First-principles data

We ran r2SCAN meta-GGA on Ta2FePtSn2 [R3m] (spin-unpolarized) and found that its bulk modulus is 180 GPa.
We ran DFT (PBE) on Ce3In [Pm-3m] and found that its bulk modulus is 43 GPa.
When Pr2Fe3Co6Si9 [I4/mmm] is calculated with r2SCAN meta-GGA, the bulk modulus is 174 GPa.
We ran r2SCAN meta-GGA on sodium hexafluorophosphate [P-31c] and found that its bulk modulus is 14 GPa.
We ran r2SCAN+rVV10 on TlMn3O6 [C2/m] and found that its bulk modulus is 72 GPa.
We ran r2SCAN meta-GGA on KPt2Se3 [R-3m] and found that its bulk modulus is 31 GPa.
We ran r2SCAN meta-GGA on VZnAl2 [P4/mmm] and found that its bulk modulus is 131 GPa.
When Pd2O3 [R-3c] is calculated with DFT (PBE), the bulk modulus is 179 GPa.